Computed values

Be₄HgSSe₄ (space group R3m)
functional: PBEsol
lowest optical phonon at the zone centre (negative if imaginary): 22.08 cm⁻¹

MgHg₂SeTe₂ (space group Cm)
functional: r2SCAN
mean distance from the Mg site to its 4 nearest neighbours: 2.737 Å

MoCs₂OBr₅ (space group I4mm), biaxial ε∥ = -3%, (001) plane
functional: CHGNet 0.3.0 (machine-learned potential)
volume: 35.9 Å³/atom

Al₃Ga₂In₂P₇ (space group R3m)
functional: PBEsol
theoretical smallest direct gap: 1.047 eV